MoCl5 adsorbed on a full inhibitor layer of N,N-dimethylaniline (bound by PhNMe2 → C8H10N* + ½ H2; 2.0 per nm²) on clean (110) facet of Mo (1.54 nm² slab cell, gas phase at 10 Pa) was studied in transition-state theory on rev-vdW-DF2//r²SCAN+rVV10 (remark: not checked against measurements; with estimated vibrations), where its log10 θeq of the intact molecule at 400 °C, neglecting reactions equals 0.0. I_ad on Rh(111) was studied in r²SCAN+rVV10//rev-vdW-DF2 (remark: the same calculation in rev-vdW-DF2 missed its lab check on binding energies; the slab's lower magnetic state isn't used), where its harmonic free energy of adsorption at 10 Pa and 200 °C equals -2.60 eV, its harmonic free energy of adsorption at 10 Pa and 300 °C equals -2.39 eV and its harmonic free energy of adsorption at 10 Pa and 400 °C equals -2.19 eV. A pair made of indium-site tungsten and a fluorine interstitial defect (W_In–F_i) in ZnGaInO4 (space group P2/m) (row-ordered Ga/Zn, charge state +2, at the In site coordinated by 6 O (2.17–2.23 Å)) was studied in r2SCAN meta-GGA (remark: such values missed their lab check), where its defect-induced change in the 1s binding energy of one oxygen atom 0.9 Å from the center of the defect (initial-state model, relative to the perfect crystal) equals 1.47 eV, its defect-induced change in the 1s binding energy of one oxygen atom 2.2 Å from the center of the defect (initial-state model, relative to the perfect crystal) equals 1.79 eV, its defect-induced change in the 1s binding energy of one oxygen atom 2.4 Å from the center of the defect (initial-state model, relative to the perfect crystal) equals 1.54 eV, its defect-induced change in the 1s binding energy of one oxygen atom 2.8 Å from the center of the defect (initial-state model, relative to the perfect crystal) equals 0.87 eV, its defect-induced change in the 1s binding energy of one oxygen atom 2.9 Å from the center of the defect (initial-state model, relative to the perfect crystal) equals 1.06 eV and its defect-induced change in the 1s binding energy of one oxygen atom 3.1 Å from the center of the defect (initial-state model, relative to the perfect crystal) equals 0.97 eV. the aqueous cleavage of the Si-N bond of Si(NHSiH3)3-NH2 (a cluster model of silicon nitride) by water (helped by F⁻) (3 further explicit waters, etchant at 1 mol/L, associative path) was studied in LC-ωPBE-D3(BJ)/SMD//B3LYP-D4 (remark: this method missed its lab check; the change with temperature is unreliable; ωB97M-V's Si-N barriers are far below those from measured etch rates), where its log10(k_Eyring/s⁻¹) per bond at 80 °C with 1 mol/L etchant equals -4.4. The reaction OH* + HexSH → C6H13S* + H2O (HexSH = hexanethiol) on amorphous SiO2 with 4.1 OH per nm² (1.45 nm² cell) was studied in r²SCAN+rVV10 (remark: not checked against measurements; one patch of a glass that a learned potential made; the slab has a lower form), where its reaction energy from the separated reactants to the adsorbed products equals -0.04 eV, its reaction energy from the separated reactants to the separated products equals 0.34 eV, its ΔEr for non-interacting reactants going to non-interacting products, with the surface annealed equals 0.23 eV and its ΔE_des (gaseous product) equals 0.38 eV. Within harmonic transition-state theory on r²SCAN+rVV10//rev-vdW-DF2, MoF6* + H* → MoF5* + HF* on the Mo/N-terminated β-Mo2N(001) surface (remark: the same calculation in rev-vdW-DF2 missed its lab check on barriers; may include the slab's own magnetism; the saddle has no imaginary mode on a rigid slab; a lower path, on which other bonds change too, may exist) is found to have a log10 of the forward rate constant in site⁻¹ s⁻¹ at 200 °C and unit coverages of -5.9, a log10 of the forward rate constant in site⁻¹ s⁻¹ at 300 °C and unit coverages of -3.0 and a log10 of the forward rate constant in site⁻¹ s⁻¹ at 400 °C and unit coverages of -1.0. The reaction Mo(CO)6 → Mo(CO)5* + CO* at a full inhibitor layer of benzotriazole (bound by benzotriazole → C6H5N3*; 2.0 per nm²), less one molecule per cell, on clean (110) facet of W (surface cell area 1.48 nm²) was studied in rev-vdW-DF2//r²SCAN+rVV10 (remark: not checked against measurements; other bonds change too), where its reaction energy from the separated reactants to the adsorbed products equals -5.02 eV. an M-phase (P21/c) Hf0.5Zr0.5O2 (110) film with 8 layers of metal ions and vacuum on both sides (Hf and Zr on alternating planes, each surface covered with 1 H2O per 38 Å² cell) was studied in one-shot HSE06 on r²SCAN+rVV10 orbitals and geometries (remark: the same calculation in r2SCAN+rVV10 missed its lab check), where its surface energy per unit area (mean of both faces, relative to the crystal and free H2O at 0 K) equals 0.7 J/m² and its integral adsorption energy per H2O, starting from the uncovered film (negative for exothermic uptake) equals -1.749 eV.